Crystal & Space group & System & Theory & Remark & Formation energy with Fermi level in mid gap [eV] \\
\hline
kesterite Ag2ZnGeS4 & #82 & Al at the Zn position (Al_{Zn}), at the chemical potential limit most favorable to the defect & r²SCAN with HSE06 band edges & further charges may be stable & 0.19 \\